Calculations on RuPtZnAl (F-43m) with LDA yield a density of states within about 0.2 eV of the Fermi level of 0.289 states/eV per atom, a mean Fermi velocity of 7.873 10⁵ m/s, a Drude plasma energy (mean over directions) of 6.021 eV and a resistivity times mean free path, ρλ (mean over directions) of 11.04 10⁻¹⁶ Ω m². With LDA, we obtain for SrPbCu$_2$O$_2$S$_2$ (P3m1, no. 156) a density of states within about 0.2 eV of the Fermi level of 0.754 states/eV per atom. With r2SCAN, we obtain for Sc$_2$ZnAl$_3$ (R-3m, no. 166) (+1.5% biaxial strain in the (0001) plane, other dimensions held) a density of states within about 0.2 eV of the Fermi level of 0.671 states/eV per atom, an energy relative to the unstrained cell of 5.778 meV/atom and a mean in-plane stress, positive in tension of 3.345 GPa. Calculations on Mg$_2$AuZn$_3$ (R-3m, no. 166) with r2SCAN yield a density of states within about 0.2 eV of the Fermi level of 0.243 states/eV per atom. Calculations on Ti$_3$In (I4/mmm, no. 139) with r2SCAN yield a density of states within about 0.2 eV of the Fermi level of 0.799 states/eV per atom, a mean Fermi velocity of 2.712 10⁵ m/s, a Drude plasma energy (mean over directions) of 3.260 eV, a Drude plasma energy (in the basal plane) of 3.729 eV, a Drude plasma energy (along c) of 2.015 eV and a resistivity times mean free path, ρλ (mean over directions) of 14.87 10⁻¹⁶ Ω m². With vdW-DF-cx, we obtain for Sr$_2$ZnSi$_3$ (Cm, no. 8) (on the lattice of Sr2ZnAl3) (remark: doubtful: a control may not isolate what it is meant to, or may not be quite as described) a density of states within about 0.2 eV of the Fermi level of 0.445 states/eV per atom. With r²SCAN+SOC, we obtain for Sn2CGe (P63mc) (-3.6% biaxial strain in the (10-10) plane) a density of states within about 0.2 eV of the Fermi level of 0.145 states/eV per atom, an energy relative to the unstrained cell of 30.24 meV/atom and a mean in-plane stress, positive in tension of -6.379 GPa. Calculations on eta-AuSn$_4$ (Ccce, no. 68) (-0.8% biaxial strain in the (010) plane) with PBEsol yield a density of states within about 0.2 eV of the Fermi level of 0.432 states/eV per atom, an energy relative to the unstrained cell of 0.612 meV/atom and a mean in-plane stress, positive in tension of -0.565 GPa. With LDA, we obtain for antiperovskite La$_3$InO (Pm-3m, no. 221) (+1.5% uniaxial strain along [110]) a density of states within about 0.2 eV of the Fermi level of 0.661 states/eV per atom. Calculations on Mg$_2$YAg$_3$ (P4/mmm, no. 123) (on the lattice of Mg2YPd3) with r²SCAN+SOC yield a density of states within about 0.2 eV of the Fermi level of 0.493 states/eV per atom. Calculations on SrLa2Cu (P4mm) (on the lattice of SrLa2Ag) with HSE06 yield a density of states within about 0.2 eV of the Fermi level of 1.027 states/eV per atom and a mean Fermi velocity of 2.559 10⁵ m/s. Calculations on In$_3$Al$_2$P$_4$Sb (R3m, no. 160) with PBEsol yield a density of states within about 0.2 eV of the Fermi level of 0.079 states/eV per atom. Calculations on Au$_3$BiS$_4$ (I-42m, no. 121) with PBEsol+D3 yield a density of states within about 0.2 eV of the Fermi level of 0.627 states/eV per atom. Calculations on Cu$_2$SiSe$_3$ (Imm2, no. 44) with PBEsol yield a density of states within about 0.2 eV of the Fermi level of 0.106 states/eV per atom. Calculations on TiPt$_6$Pd (P4/mmm, no. 123) (-2% biaxial strain in the (001) plane) with HSE06 yield a density of states within about 0.2 eV of the Fermi level of 0.666 states/eV per atom and a mean in-plane stress, positive in tension of -6.727 GPa. Calculations on Ni3In (Pm-3m) with PBEsol yield a density of states within about 0.2 eV of the Fermi level of 1.052 states/eV per atom, a mean Fermi velocity of 2.295 10⁵ m/s, a spin polarisation near the Fermi level of -45.03 % and a largest spin moment on one atom of 0.237 μB. Calculations on Ni3SnN (Pm-3m) with r2SCAN yield a density of states within about 0.2 eV of the Fermi level of 0.637 states/eV per atom. With HSE06, we obtain for delta-titanium nitride (-1% biaxial strain in the (111) plane) a density of states within about 0.2 eV of the Fermi level of 0.316 states/eV per atom, a mean Fermi velocity of 9.317 10⁵ m/s, an energy relative to the unstrained cell of 3.816 meV/atom and a mean in-plane stress, positive in tension of -6.598 GPa. With WC, we obtain for MnCoAl (P4/nmm, no. 129) a density of states within about 0.2 eV of the Fermi level of 0.830 states/eV per atom, a spin polarisation near the Fermi level of -31.84 % and a largest spin moment on one atom of 1.361 μB. Calculations on RhPt (Pm-3m, no. 221) with MS-PBEl yield a density of states within about 0.2 eV of the Fermi level of 1.415 states/eV per atom and a mean Fermi velocity of 3.928 10⁵ m/s. With HSEsol, we obtain for Au$_4$BP (P4/mmm, no. 123) a density of states within about 0.2 eV of the Fermi level of 0.377 states/eV per atom. With r²SCAN+SOC, we obtain for LaIrGaN (P4/nmm, no. 129) (on the lattice of LaPtGaN) a density of states within about 0.2 eV of the Fermi level of 0.349 states/eV per atom. Calculations on NiCu2Si (I-4m2) with r2SCAN yield a density of states within about 0.2 eV of the Fermi level of 0.396 states/eV per atom, a mean Fermi velocity of 7.382 10⁵ m/s, a shear modulus (Hill average) of 51.48 GPa, a Young's modulus (Hill average) of 141.7 GPa, an elastic constant C11 of 236.1 GPa and an elastic constant C12 of 148.6 GPa. With r2SCAN, we obtain for LaNiSi (I4$_1$md, no. 109) a density of states within about 0.2 eV of the Fermi level of 0.745 states/eV per atom. Calculations on HfTe2 (P63mc) (at 4.5 GPa) with rVV10 yield a density of states within about 0.2 eV of the Fermi level of 0.323 states/eV per atom. Calculations on Ti$_6$PdSn$_2$ (P-62m, no. 189) with HSEsol yield a density of states within about 0.2 eV of the Fermi level of 0.615 states/eV per atom. Calculations on Ta2Se3 (P21/m) with mBEEF yield a density of states within about 0.2 eV of the Fermi level of 0.414 states/eV per atom. With AM05, we obtain for ZrAuCuIn (F-43m, no. 216) (on the lattice of ZrIrCuIn) a density of states within about 0.2 eV of the Fermi level of 0.348 states/eV per atom and a mean Fermi velocity of 6.581 10⁵ m/s. Calculations on Hf2InC (R-3m) with LDA yield a density of states within about 0.2 eV of the Fermi level of 0.237 states/eV per atom and a mean Fermi velocity of 6.242 10⁵ m/s. With HSE06, we obtain for HfRu$_2$In (P4/mmm, no. 123) a density of states within about 0.2 eV of the Fermi level of 0.389 states/eV per atom and a mean Fermi velocity of 5.820 10⁵ m/s. With r2SCAN, we obtain for TiIr$_5$ (Cmmm, no. 65) a density of states within about 0.2 eV of the Fermi level of 0.773 states/eV per atom. Calculations on WCu$_4$Al (Cmmm, no. 65) with MS2 yield a density of states within about 0.2 eV of the Fermi level of 0.510 states/eV per atom.